DFT results

wurtzite InN by HSE06 hybrid DFT -> distance from N to In (the 4 nearest In) 2.16 Å, stretching force constant between N and In (the 4 nearest In) 6.9 eV/Å²
bixbyite In2O3 (Ia-3), N substituting for O, neutral, 1 unpaired electron by HSE06 hybrid DFT -> distance from N to In (the 4th nearest In) 2.47 Å, stretching force constant between N and In (the 4th nearest In) -0.2 eV/Å²